First-principles data

r²SCAN on HSE06 geometries predicts that the complex formed by phosphorus incorporated on the germanium sublattice and antimony incorporated on the silicon sublattice in zinc-blende SiGe (F$\bar{4}$3m, #216) (an ordered alloy, charge +1, spin 1/2, about C3v symmetry, nucleus: Ge with 3 Si at 2.38 to 2.39 Å and 1 Sb at 2.61 Å, 4.43 Å from the atom with the most spin, mean of 3 alike) (remark: the isotropic part lacks core polarization) has an a$_{iso}$(⁷³Ge) of -2.84 MHz and a uniaxial part (A∥ − A$_{iso}$)/2 of the Ge-73 hyperfine tensor of -1.72 MHz. PBEsol on HSE06 geometries gives a phosphorus-vacancy complex in germanium (at the measured lattice, charge 0, spin 1/2, about Cs symmetry, nucleus: Ge with 4 Ge at 2.44 to 2.47 Å, 4.18 Å from the atom with the most spin, mean of 2 alike) (remark: probably depends on the cell's size; sensitive to the k-mesh; rough, as it's sensitive to the k-mesh; the isotropic part lacks core polarization) an a$_{iso}$(⁷³Ge) of -6.59 MHz and a uniaxial part (A∥ − A$_{iso}$)/2 of the Ge-73 hyperfine tensor of -1.95 MHz.